Computed values

NbTaK2O6 (Pm) | rSCAN | calculated widest gap in the density of states around E_F 2.261 eV | calculated energy of the lowest unoccupied state relative to the highest occupied state 2.261 eV [experimental value: KTa0.5Nb0.5O3 (alloy): band gap = 3.6 eV]
Ti4CN3 (P-3m1), neutral missing C atom, 32-atom cell | RPBE | density of states within about 0.4 eV of the Fermi energy 0.349 states/eV per atom
Rb3CsH4 (Pm-3m), neutral missing H atom (next to 2 Cs and 4 Rb), 32-atom cell | DFT-PBEsol | calculated widest gap in the density of states around E_F 1.859 eV | calculated energy of the lowest unoccupied state relative to the highest occupied state 0.000 eV
NbCuCs2Se4 (100) surface (Fddd), 7.1 Å film | MACE-MPA-0 (machine-learned potential) | surface energy 0.7 J/m²
Na3BP2 (P2_1/c) | vdW-DF-cx | calculated widest gap in the density of states around E_F 1.899 eV | calculated energy of the lowest unoccupied state relative to the highest occupied state 1.899 eV
YNbO4 (P21), (100) surface, 15.3 Å film | HSE03 | calculated E_gap 3.8 eV [experimental value: bulk YNbO4 (C2/c): band gap = 4.1 eV]
Pd5AlI2 (I4/mmm), sheet, 2 layers | DFT-r2SCAN | E_vac − E_F 4.6 eV
Mo4S5Se3 (P3m1), neutral Se vacancy (site 1 of 3), 36-atom cell | RPBE | calculated widest gap in the density of states around E_F 0.208 eV | calculated energy of the lowest unoccupied state relative to the highest occupied state 0.208 eV
PdRuGeSi (100) surface (P2_1), 4.8 Å film | DFT-r2SCAN (remark: doubtful: the cells may differ in a second way, such as a distortion that only some of them made, so their differences needn't come from the stated change) | density of states within about 0.2 eV of the Fermi energy 0.302 states/eV per atom
CuTi, (001) surface slab, about 12 Å thick, with Ni for the outermost Ti | DFT-r2SCAN (remark: doubtful) | density of states within about 0.2 eV of the Fermi energy 0.621 states/eV per atom
Cu2Ni3Sn2 (C2/m), (001) surface, 4.8 Å film | DFT (LDA) | E_vac − E_F 4.3 eV
ZnPtO2 (P4/nmm), nanosheet, 1 layer | DFT-PBE | electron affinity 5.1 eV